α-cristobalite SiO2(101) with a single-silanol density of 4.9 nm⁻², band of the skeletal bend at CH bonded to two C and Ru (2 modes per cell) at the reacting site after the step O-H* + RuCpEt(CO)2 → O-Ru(C5H5)(CO)2* + C2H6, 1.6 nm² cell | PBEsol (remark: such values missed their lab check in r2SCAN+rVV10; the product may have lower forms) | harmonic wavenumber (intensity-weighted mean) 601 cm-1